Simulation summary

Crystal & Space group & System & Functional & Remark & Result \\
\hline
Al₄GdCa & F-43m & - & Meep, on r²SCAN & - & contrast for dense lines and spaces on the mask 93.1 %; two-pitch best-focus delta of the mask 16.6 nm \\
AlGaZn₃O₆ & R3m & (10-11)-oriented surface & DFT-r2SCAN & may be polar & specific surface energy 1.22 J/m2 \\